Crystal, Symmetry, Case, Functional, Complex binding energy (positive = bound) for Sn_Hf× + Ta_Hf• → (Sn_Hf–Ta_Hf)• [eV], Complex binding energy (positive = bound) for Sn_Hf′′ + Ta_Hf• → (Sn_Hf–Ta_Hf)′ [eV]
monoclinic hafnium dioxide, "P2_1/c, no. 14", Sn_Hf–Ta_Hf complex, PBE0, 0.10, 0.60